Simulation summary

Task: estimate the DFT (r2SCAN) result for Li2Sb in P-62c.
Answer: Fermi-level density of states 0.16 per eV per atom

Task: estimate the r²SCAN shifted to the HSE06 gap with spin–orbit coupling result for the lithium bismuth tungsten oxide LiBiW2O8 in P2/c, no. 13.
Answer: n(0) 2.28, optical permittivity ε_opt 5.21, real refractive index (589 nm) 2.39, long-wavelength birefringence 0.148, birefringence value (Δn) at λ = 589 nm 0.188 and Abbe number (ν_d) 15

Task: estimate the DFT (r2SCAN) result for Ba2PrSbO6 in Fm-3m (remark: 4f levels left out).
Answer: pressure coefficient of the band gap dE_g/dP 80.0 meV/GPa, calculated band gap volume deformation potential -10.8 eV, calculated a_V (lowest direct gap) -10.8 eV and bulk modulus of elasticity 135 GPa

Q: What does r²SCAN+rVV10 give for Ag3TlBr6Cl2 in C2/m, no. 12?
A: The calculated E_g (with SOC) is 0.00 eV.

Task: estimate the DFT (r2SCAN) result for Ca4Au5Ga3 in Cm.
Answer: Fermi-level density of states 0.41 per eV per atom

Q: What does r²SCAN+rVV10 give for Ac2SiBr2 in P-3m1, no. 164?
A: The second-order elastic constant C11 is 67.8 GPa, the second-order elastic constant C12 is 23.5 GPa, the second-order elastic constant C13 is 18.5 GPa, the second-order elastic constant C33 is 21.9 GPa, the second-order elastic constant C44 is 16.1 GPa and the second-order elastic constant C14 is -1.5 GPa.

Q: What does DFT (r2SCAN) give for Ti2RhIn intermetallic in P4/mmm, no. 123?
A: The In 5p orbital occupancy per atom is 2.5 and the normalized first moment of the occupied In 5p projected density of states about E_F is -3.21 eV.

Task: estimate the DFT (r2SCAN) result for Nb3Fe2 in P4/mmm.
Answer: Fermi-level density of states 0.81 per eV per atom

Task: estimate the r²SCAN+rVV10 result for Bi3Y6Sb2Te in C2/m, no. 12.
Answer: second-order elastic constant C46 -9.2 GPa

Q: What does DFT (r2SCAN) give for Y8Ge5Bi in I-4, no. 82?
A: The volume per atom is 26 Å³ per atom.

Q: What does r²SCAN with spin–orbit coupling give for the lead platinum oxide Pb2PtO4 in Pbam, no. 55?
A: The r²SCAN bandgap including SOC is 0.70 eV.

Q: What does DFT (r2SCAN) give for Ga2ZnTeO6 in C2/c, no. 15?
A: The principal component of the electric field gradient at the zinc site is 5.01 ×10²¹ V/m², the Zn quadrupolar asymmetry parameter η_Q is 0.58, the Zn quadrupolar coupling constant C_Q (absolute value) is 14.8 MHz, the highest ν_NQR(Zn) is 4.19 MHz, the principal component of the electric field gradient at the gallium site is 4.40 ×10²¹ V/m² and the Ga quadrupolar asymmetry parameter η_Q is 0.92.

Task: estimate the r²SCAN+rVV10 result for Ca2Ge2Sb in P4/mbm, no. 127.
Answer: calculated E_g (with SOC) 0.00 eV

Task: estimate the DFT (r2SCAN) result for the zirconium tin antimonide Zr2SnSb2 in P4/mbm, no. 127.
Answer: mean ε2 over 800–2500 nm (interband only, no Drude term) 28

Task: estimate the r²SCAN+rVV10 result for the copper cadmium iodide Cu2CdI4 in P-42m, no. 111.
Answer: Cu–I nearest-neighbor distance 2.61 angstrom and Cd–I nearest-neighbor distance 2.80 angstrom

Task: estimate the DFT (r2SCAN) result for La3Ga8Al3 intermetallic in Immm, no. 71.
Answer: La 5d contribution to N(E_F) in states per eV per La atom 0.33, La 4f contribution to N(E_F) in states per eV per La atom 0.10, Ga 4s contribution to N(E_F) in states per eV per Ga atom 0.051, Ga 4p contribution to N(E_F) in states per eV per Ga atom 0.16 and Al 3p contribution to N(E_F) in states per eV per Al atom 0.14

Q: What does DFT (r2SCAN) give for gadolinium-155 Mössbauer spectra of GdSiBO5 in P31, no. 144?
A: The Gd IS (vs. SmPd3 source) is 0.62 mm/s, the quadrupole coupling eQV_zz at the Gd site is -9.43 mm/s, the principal component of the electric field gradient at the gadolinium site is -21.4 ×10²¹ V/m² and the Gd quadrupolar asymmetry parameter η_Q is 0.61.

Q: What does DFT (r2SCAN) give for Ba2Rh2In3 intermetallic in C2/m, no. 12?
A: The interband imaginary permittivity ε″ at 3 eV is 10 and the interband imaginary permittivity ε″ at 5 eV is 5.2.

Task: estimate the DFT (r2SCAN) result for the cobalt iron rhodium sulfide CoFeRhS4 in P4122, no. 91.
Answer: average QTAIM atomic volume of Co 12.7 Å3, average QTAIM atomic volume of Fe 9.7 Å3, average QTAIM atomic volume of Rh 13.8 Å3 and average QTAIM atomic volume of S 20.7 Å3

Q: What does DFT (r2SCAN) give for the lead zirconium titanium oxide Pb2ZrTiO6 in P4mm, no. 99?
A: The in-plane (ab) electron effective mass is 0.75 m_e.

Task: estimate the r²SCAN+rVV10 result for LuNH3Br3 in P-1, no. 2.
Answer: calculated direct band gap 4.53 eV

Task: estimate the DFT (r2SCAN) result for Ag2SrBS4 in I-42m, no. 121.
Answer: bulk modulus K 64 GPa

Q: What does r²SCAN+U give for the magnesium titanium vanadium oxide Mg14TiVO16 in Pmmm, no. 47?
A: The Ti 3d orbital occupancy per atom is 2.7, the band center ε_3d − E_VBM of occupied Ti states is -1.88 eV, the V 3d orbital occupancy per atom is 3.6, the band center ε_3d − E_VBM of occupied V states is -2.14 eV, the O 2p orbital occupancy per atom is 5.5 and the band center ε_2p − E_VBM of occupied O states is -5.98 eV.

Q: What does r²SCAN shifted to the HSE06 gap with spin–orbit coupling give for LiRbTeCl6 in P312, no. 149?
A: The direct absorption edge (α = 1 μm⁻¹) is 3.52 eV, the calculated absorption edge offset above E_g is 0.01 eV, the direct absorption edge (α = 10 μm⁻¹) is 3.55 eV, the coefficient of direct absorption for 589 nm light is 0.00 per μm and the ideal solar cell efficiency for a 0.5 μm thick absorber with direct absorption only is 1.2 %.

Q: What does DFT (r2SCAN) give for the barium calcium iridium germanide Ba2CaIr4Ge4 in Cmcm, no. 63?
A: The formation energy per atom is -0.7 eV atom⁻¹.

Task: estimate the DFT (r2SCAN) result for MgAu8Zn2 intermetallic in C2/m, no. 12.
Answer: volume per atom 17 Å³ per atom

Task: estimate the DFT (r2SCAN) result for the zirconium titanium nitride ZrTi4N2 in R-3m, no. 166.
Answer: Fermi-level density of states 0.93 per eV per atom

Q: What does DFT (r2SCAN) give for MoGa5 intermetallic in R-3c, no. 167?
A: The calculated band-gap energy is 0.0 eV.

Q: What does DFT (r2SCAN) give for Al4Ti8C3O in P-3m1, no. 164?
A: The formation energy per atom is -1.0 eV atom⁻¹.

Q: What does DFT (r2SCAN) give for the lithium yttrium actinium sulfide LiYAc2S5 in Cmc21, no. 36?
A: The distance to the convex hull is 15 meV atom⁻¹, the energy of cohesion is 5.40 eV atom⁻¹, the density is 5.47 g cm⁻³ and the formation energy with SOC is -2.335 eV atom⁻¹.

Q: What does DFT (r2SCAN) give for Sc6P3TeS2 in C2/m, no. 12?
A: The Sc 3d orbital occupancy per atom is 1.9, the normalized first moment of the occupied Sc 3d projected density of states about E_F is -3.31 eV, the P 3p orbital occupancy per atom is 4.1, the normalized first moment of the occupied P 3p projected density of states about E_F is -3.55 eV, the Te 5s orbital occupancy per atom is 1.7 and the normalized first moment of the occupied Te 5s projected density of states about E_F is -12.71 eV.

Task: estimate the DFT (r2SCAN) result for Au8Zn2Al3 intermetallic in Cmmm, no. 65.
Answer: Au 5d orbital occupancy per atom 9.7, normalized first moment of the occupied Au 5d projected density of states about E_F -5.12 eV, Zn 3d orbital occupancy per atom 10, normalized first moment of the occupied Zn 3d projected density of states about E_F -7.75 eV, Al 3p orbital occupancy per atom 2.5 and normalized first moment of the occupied Al 3p projected density of states about E_F -4.75 eV